Simulation summary

DFT-PBEsol gives Zr migration by the vacancy mechanism in rock-salt TiN [Fm-3m] (path: the lowest for long-range travel, on Ti's site, paired with a vacancy of Ti) (remark: not checked against measurements) a diffusion energy barrier of 4.59 eV, a pressure derivative of the migration barrier, dE_m/dP of 3.8 Å3, a minimum ∂Em/∂ε_biax over orientations, (001) plane, tensile strain positive of -318 meV/%, a dE_m/dε for in-plane biaxial strain, (001) plane (ε > 0 in tension, max. over orientations) of -12 meV/%, a minimum strain derivative of the migration barrier over orientations, uniaxial stress along [100] (tensile strain positive) of -133 meV/% and a maximum strain derivative of the migration barrier over orientations, uniaxial stress along [100] (tensile strain positive) of 122 meV/%.
r²SCAN+rVV10 gives ZrO₂ in the tetragonal P42/nmc phase with 6.25% barium and 6.25% tungsten substitution on the cation sublattice (fully relaxed Zr₂₈Ba₂W₂O₆₄ supercell, one special quasi-random structure) (remark: not checked against measurements; the tetragonal cell is distorted, and is tetragonal only on average) a ⟨ε∞⟩ of 5.08.
r²SCAN+rVV10 gives lanthanum- and aluminum-doped Pca2_1 Hf₀.₅Zr₀.₅O₂ with the two dopants on 3.12% and 3.12% of the cation sites respectively and 1.56% of the O sites vacant for charge compensation (unstressed, one Hf₁₅Zr₁₅LaAlO₆₃ SQS, uniform polarization inversion, SA-type oxygen displacement across the cation planes, Pbcm structure on the path) (remark: this method missed its lab check; real films switch at far lower fields) an intrinsic coercive field from max. dE/dP along the path, forward switching of 17.3 MV/cm and a backward intrinsic coercive field (maximum-slope estimate from the switching path) of 14.6 MV/cm.
r²SCAN-D4/SMD//B3LYP-D4 with 12 explicit outer waters predicts that the aqueous-phase ligand substitution step [Pd(H₂O)₄]²⁺ + C₃H₄N₂ ⇄ [Pd(C₃H₄N₂)(H₂O)₃]²⁺ + H₂O (ligand, in any protonation state: pyrazole) (remark: the same calculation in ωB97M-V/SMD missed its lab check; the method's mean absolute error on like measurements is 1.9 log units; a structure keeps a stray imaginary mode) has a log10 of the association constant at 25 °C of 9.6.
LAK on r²SCAN geometries gives an H on metal at interstitial H (charge -1) in amorphous InGaO_x (In/Ga = 1/1) (remark: such values missed their lab check, which had only other elements; a learned potential made the glass; some sites include a lasting rearrangement of the glass; most sites probably have a lower form) a mean magnitude of the ²H quadrupolar coupling constant C_Q over 16 sites of 0.073 MHz, a min. absolute ²H QCC (C_Q, 16 sites) of 0.043 MHz, a ²H quadrupole coupling e²qQ/h (C_Q), largest magnitude among 16 sites of 0.109 MHz, a 1σ spread in the magnitude of C_Q(²H) across 16 sites of 0.021 MHz, a size of the quadrupole coupling C_Q of ²H (mean over the 3 sites where it's bonded to 2 In) of 0.060 MHz and a size of the quadrupole coupling C_Q of ²H (mean over the 8 sites where it's bonded to 1 In and 1 Ga) of 0.084 MHz.
r²SCAN+rVV10 gives SiH3(NMe2) adsorbed on bare Si(100), with buckled dimers (p(2×2)) (coverage 0.85 per nm², intact) (remark: at best metastable, as a reacted form is lower in r2SCAN+rVV10) a surface preparation energy (distortion to the adsorption geometry) of 0.41 eV, an adsorbate strain energy (distortion/interaction analysis) of 0.58 eV, an interaction energy of the strained adsorbate and surface in the distortion/interaction analysis of -2.79 eV and a dispersion component of the adsorption energy from the nonlocal correlation functional of -0.39 eV.
transition-state theory on rev-vdW-DF2//r²SCAN+rVV10 predicts that RuO4 adsorbed on a full inhibitor layer of pivalic acid (bound by tBuCOOH + NH2* → C5H9O2* + NH3; 3.4 per nm²) on a-Si₃N₄ slab terminated by NH₂ (4.3 nm⁻²) and NH (4.3 nm⁻²) (1.16 nm² supercell, gas pressure 10 Pa) (remark: not checked against measurements; its electronic state is in doubt; one patch of a glass that a learned potential made; the slab has a lower form; with estimated vibrations) has a log10(equilibrium coverage) of the molecularly adsorbed species at 250 °C, as a fraction of sites and with reactions neglected of -9.4.
transition-state theory with Eckart tunneling on PBE0-D3(BJ)//ωB97X-D3(BJ) predicts that the gas-phase silylation Ir(acac)(CO)2 + SiHCl3 → Ir(SiCl3)(CO)2 + Hacac (Hacac: acetylacetone (enol), acac: acetylacetonate) (remark: not checked against measurements) has a log10(k∞/cm³ molecule⁻¹ s⁻¹) at 100 °C of -25.9, a log10(k∞/cm³ molecule⁻¹ s⁻¹) at 200 °C of -23.5, a log10(k∞/cm³ molecule⁻¹ s⁻¹) at 300 °C of -22.0 and a log10(k∞/cm³ molecule⁻¹ s⁻¹) at 400 °C of -20.8.
r²SCAN+rVV10 predicts that a free-standing (010) film of 6 cation layers cut from polar orthorhombic (Pca21) HfO2 (polar axis c, 2×1 cell, bare) (remark: not checked against measurements) has an average nearest-neighbour bond length in cation plane 1 starting from the higher-vacuum-level face of 2.053 Å, an average nearest-neighbour bond length in cation plane 2 starting from the higher-vacuum-level face of 2.122 Å, an average nearest-neighbour bond length in cation plane 3 starting from the higher-vacuum-level face of 2.128 Å, an average nearest-neighbour bond length in cation plane 4 starting from the higher-vacuum-level face of 2.129 Å, an average nearest-neighbour bond length in cation plane 5 starting from the higher-vacuum-level face of 2.120 Å and an average nearest-neighbour bond length in cation plane 6 starting from the higher-vacuum-level face of 2.053 Å.
LAK on r²SCAN geometries gives an O atom (bonded to 1 Ga and 3 Zn; 3.44 Å from the defect) at interstitial H (charge -1; as a hydroxyl; nearest metals Ga at 2.4 Å, In at 2.7 Å, In at 2.9 Å, Zn at 2.9 Å and In at 3.1 Å) in In-Ga-Zn oxide (amorphous, 2:1:1 metal atomic ratio) (remark: such values missed their lab check; a learned potential made the glass; the structure isn't a minimum in HSE06; it may ionize in a larger cell; metals trap two of the electrons, and in HSE06 such forms are almost never as stable as charge +1; includes a lasting rearrangement of the glass) a nuclear quadrupole coupling constant C_Q of ¹⁷O of 4.65 MHz.
LC-ωPBE-D3(BJ)/SMD//B3LYP-D4 gives the attack of HF(aq) that breaks the Si–N bond of SiF₃-NHSi(OH)₃ (a cluster representing silicon nitride) (3 added explicit waters, c(etchant) = 1 mol/L, along the associative path) (remark: this method missed its lab check) a Gibbs free energy change for forming the third intermediate (adduct) from the isolated reactants at 25 °C of -51.4 kJ/mol, a free energy of the Si–N bond-breaking transition state TS4 relative to the isolated reactants at 25 °C of -15.2 kJ/mol and a product-complex free energy at 25 °C, referenced to the free reactants of -68.3 kJ/mol.
DFT-r2SCAN predicts that polar orthorhombic (Pca21) Hf0.5Zr0.5O2 with Ti on 12.5% of the cation sites (stress-free, one quasi-random Hf14Zr14Ti4O64 cell) (remark: not checked against measurements) has a ⟨ε∞⟩ of 5.10.
RPBE ΔSCF on r²SCAN+rVV10 geometries gives a C atom (in C3H9Si; bonded to 3 H and Si; one of 3 alike) of reacted SiHMe3 (split into C3H9Si (on Co) and H (on Co)) on clean Co(0001) surface (1.19 nm⁻² coverage) (remark: its lab check passed, but had no case like this; other products may be lower) a BE(C 1s) relative to the Fermi edge with single-line experimental calibration of 283.47 eV.
PBE0-D3(BJ)/SMD//B3LYP-D4 with no outer waters and a literature proton hydration energy gives the reaction [Al(C₃H₂O₄)(H₂O)₄]⁺(aq) ⇌ [Al(C₃H₂O₄)(OH)(H₂O)₃](aq) + H⁺(aq) (ligand, in any protonation state: malonate) (remark: the same calculation in ωB97M-V/SMD missed its lab check; the method's mean absolute error on like measurements is 4.1 log units) a pKa value at 25 °C of 3.7.
RPBE + dilute-defect thermodynamics predicts that an Os interstitial in Os1 Si1 [Pm3̄m] (remark: not checked against measurements; a host atom left its site as it relaxed; may not be converged with the cell's size) has an effective energy of formation of the defect at low temperature, stoichiometric crystal of 8.45 eV.
LAK on r²SCAN geometries predicts that an O atom (bonded to 2 Ga and 1 Zn at 1.86 to 1.99 Å) in a-InGaZnO₄ at a low density of 4.75 g/cm³ (quenched sample no. 7, free of defects) (remark: such values missed their lab check; a learned potential made the glass) has a nuclear quadrupole coupling constant C_Q of ¹⁷O of 4.66 MHz.
PBEsol ΔSCF on r²SCAN geometries gives Si-site C neighboring Si-site Ge in low quartz (SiO₂) (charge 0, atom: C with 4 O at 1.39 to 1.41 Å, part of the defect) (remark: such values missed their lab check) a ΔEB(C 1s) relative to C_Si (q = 0) of -0.17 eV.
r²SCAN ΔSCF on HSE06 geometries gives a Si atom (bonded to 2 O at 1.62 Å, 1 N at 1.70 Å and 1 Si at 2.39 Å; bonded to the added N; 0.9 Å into the Si from the interface) at a regular Si-Si bond with added NH (charge 0; 1.4 Å into the Si from the interface) in a stack of SiO2 on Si(001) (model 2) (remark: atoms' shifts narrowly missed their lab check; one small model of the interface; the frozen core made Si's shifts 12% too large in test molecules) a Si 2p CLS vs. the average BE inside defect-free Si of 2.14 eV.
rev-vdW-DF2 predicts that Fe on Mo's site in free-standing monolayer 2H-MoS2 (remark: a lower bound, as the guest's own compounds aren't counted; not checked against measurements) has a formation energy of the neutral defect, Mo-rich, relative to body-centred cubic Fe of 3.00 eV and a formation energy of the neutral defect, S-rich, relative to body-centred cubic Fe of 0.33 eV.
B3LYP-D4/C-PCM predicts that the intermediate in the aqueous oxidation of the Si-Ge bond of Si(GeH3)(OH)2-GeH3 (a cluster model of SiGe) by H2O2 with HF (3 further explicit waters, etchant at 1 mol/L, its parts already together, multistep oxidation; at this point: adduct) has a Si(central)–Ge(leaving) bond length of 2.401 Å.
ωB97M-V//ωB97X-D3(BJ) predicts that gas-phase dissociative attachment (e + SiCl₃(NiPr₂) → NiPr₂⁻ + SiCl₃) (remark: not checked against measurements) has a thermodynamic energy threshold E_thr at 0 K of 3.45 eV.
r²SCAN+rVV10 gives the 180° domain wall on the (213̄0) plane in wurtzite GaN (IDB* wall with one kink per 2.5 unit cells, moving by kink propagation, +3% biaxial strain in the basal plane) an average gallium bond length within a domain of 1.974 Å, a mean Ga bond length at the domain wall of 1.971 Å and a ⟨d(Ga)⟩, saddle point of wall motion of 1.979 Å.
PBEsol ΔSCF on r²SCAN+rVV10 geometries predicts that a surface Zn atom (bonded to 3 O, and to Cl of the adsorbate; 1.1 Å below the adsorbate-free surface's top heavy atom; one of 2 alike) beside the adsorbed product of the step O-H* + ZrCl4 → O-ZrCl3* + HCl on hydroxylated wurtzite ZnO(0001), with 5.6 bridging OH per nm² (coverage 0.92 per nm²) (remark: its lab check passed, but had no case like this; the slab has an unscreened polarization field; the slab's own field lowers the top's lines by roughly 0.2 eV against the substrate's; the product may have lower forms) has a Zn 2p3/2 relative binding energy (substrate line set to zero) of 0.36 eV.
DFT-PBEsol predicts that Y-doped polar orthorhombic ZrO₂ (Pca2₁) with Y on 6.25% of cation sites and charge-compensating vacancies on 1.56% of O sites ((001) growth plane, -1% biaxial strain, disorder represented by a single quasi-random Zr₃₀Y₂O₆₃ supercell) (remark: not checked against measurements) has a mean static relative permittivity at constant strain of 25.7, a static dielectric constant perpendicular to the film plane at constant strain of 28.7, a ⟨ε∞⟩ of 5.42, a static k value along the long a-axis at fixed strain of 21.6, a κ along b (static, fixed strain) of 26.8 and a static dielectric constant along the polar c axis at fixed strain of 28.7.
DFT-r2SCAN gives Al-site Ag in Al1 Ru1 [Pm3̄m] (chemical-potential range limited by precipitation of the pure elements or by vacancies forming spontaneously, without other compounds as competing phases) (remark: not checked against measurements) a heat of solution of bulk silver at the Ru-rich limit of 2.15 eV and a heat of solution of bulk silver at the Al-rich limit of 3.57 eV.
r²SCAN + SOC + Boltzmann transport with a constant mean free path predicts that Ni1 Sn3 Sr1 [I4mm] (after r2SCAN structural relaxation) (remark: not checked against measurements) has an orbital MR (B ⊥ I, Bλ = 100 T nm, three-axis average) of 2.1 %, an orbital MR (B ⊥ I, Bλ = 1000 T nm, three-axis average) of 50 %, an orbital magnetoresistance with field parallel to current (average of three axes, B times mean free path = 100 T nm) of 1.2 % and an orbital magnetoresistance with field parallel to current (average of three axes, B times mean free path = 1000 T nm) of 20 %.
r²SCAN+rVV10//rev-vdW-DF2 gives Co(CH₂CHCH₂)(CO)* dissociation to Co(CH₂CHCH₂)* + CO* on CoSi₂(111)-Si (remark: the same calculation in rev-vdW-DF2 missed its lab check) an Ea from the adsorbed reactant of 0.38 eV.
DFT-r2SCAN gives wurtzite GaN with In on 25% of the cation sites (stress-free, one quasi-random Ga36In12N48 cell) (remark: the same calculation in r2SCAN+rVV10 missed its lab check) an optical dielectric constant normal to the c-axis of 5.92 and a high-frequency dielectric constant parallel to the c axis of 6.10.
rev-vdW-DF2 predicts that the dissociation of adsorbed MoOBr₄ into adsorbed MoOBr₃ and Br on Mo(321) (remark: this method puts whole depositions too far uphill) has a surface reaction energy ΔE, each adsorbate in its own cell of -2.44 eV.
r²SCAN+rVV10 gives one Li atom on free-standing monolayer h-BN with a single B vacancy, at 6% biaxial tension (remark: this method missed its lab check) an E_sheet + E_free atom − E_sheet+atom at the most stable site of 4.83 eV, an ETS (through-sheet penetration, free atom = 0) of -4.24 eV, a ΔE at the most stable site vs. bulk Li of -3.20 eV, a transition-state energy of through-layer migration, bulk lithium as reference of -2.62 eV, an energy at the global minimum site vs. adatom on the pristine sheet of -4.66 eV and an ETS for penetration vs. adatom on the pristine sheet of -4.07 eV.
LAK on r²SCAN geometries gives an O atom (bonded to 2 In and 1 Ga; 3.16 Å from the defect) at an O vacancy holding one H (charge +1; as H on metal; the missing O was bonded to 1 In and 2 Ga; nearest metals Ga at 2.1 Å, Ga at 2.5 Å, In at 3.1 Å, Ga at 3.2 Å and Ga at 3.6 Å) in amorphous In-Ga oxide (In:Ga = 2:1) (remark: such values missed their lab check; a learned potential made the glass) a nuclear quadrupole coupling constant C_Q of ¹⁷O of 4.53 MHz.
DFT-PBEsol predicts that La3 Pt4 [R3̄] (after r2SCAN structural relaxation) has a resistivity–mean free path product for transport along a, constant-λ approximation of 37.7 ×10⁻¹⁶ Ω m², a ρλ along the c axis at constant λ of 20.7 ×10⁻¹⁶ Ω m² and a ρλ product (constant mean free path, from the direction-averaged conductivity) of 29.6 ×10⁻¹⁶ Ω m².